Fe3Co4 (I4/mmm), neutral C_i, 35-site supercell, μ_Fe at the Fe-rich limit by r2SCAN+rVV10 (remark: doubtful: it includes the strain energy of another functional's geometry) -> defect formation energy 2.1 eV
Cd3Hg2ZnS6 (P3m1), neutral Cd vacancy (site 2 of 3), 48-atom cell, from the pure elements by r2SCAN meta-GGA (remark: doubtful) -> defect formation energy 4.1 eV
Y2In5Sn (Pbam), neutral O_i, supercell size: 32 atoms, reference: pure elements by HSE06 hybrid DFT (remark: doubtful: it includes the strain energy of another functional's geometry) -> defect formation energy -2.0 eV
ZrTiSe3Te (Pm), neutral Se vacancy (site 3 of 6), 24-atom cell, from the pure elements by r2SCAN+SOC (remark: doubtful: it includes the strain energy of another functional's geometry) -> defect formation energy 3.4 eV
TaW3S3Se5 (Pm), neutral Va_S (site 1 of 3), supercell size: 24 atoms, reference: pure elements by HSE06+D3(BJ) (remark: doubtful: it includes the strain energy of another functional's geometry) -> defect formation energy 3.9 eV
SrNbO3 (R-3c), neutral Va_Sr, supercell size: 40 atoms, reference: pure elements by r2SCAN meta-GGA (remark: doubtful) -> defect formation energy 2.1 eV
La3CoAl3Sn2 (P31m), neutral Sn vacancy, 27-atom cell, from the pure elements by r2SCAN meta-GGA -> defect formation energy 1.9 eV
RbKCa2Sb2 (P4mm), neutral Rb vacancy, 24-atom cell, from the pure elements by HSE06 hybrid DFT (remark: doubtful: it includes the strain energy of another functional's geometry) -> defect formation energy 2.4 eV
La2CuZnSi2 (P-6m2), neutral Va_La, supercell size: 24 atoms, reference: pure elements by optB88-vdW (remark: doubtful: it includes the strain energy of another functional's geometry) -> defect formation energy 4.1 eV
Ga6AlAsSb6 (Imm2), neutral Al_i, supercell size: 28 atoms, reference: pure elements by MACE-MPA-0 (machine-learned potential) -> defect formation energy 1.5 eV
Ca2Au3InAl4 (P-4m2), neutral In-on-Ca antisite, 30-atom cell, from the pure elements by rMS-RPBEl (remark: doubtful: it includes the strain energy of another functional's geometry) -> defect formation energy 2.3 eV
Ag5Se (P-62m), neutral Se vacancy, 36-atom cell, Ag-rich by HSE06 hybrid DFT (remark: doubtful: it includes the strain energy of another functional's geometry) -> defect formation energy 0.7 eV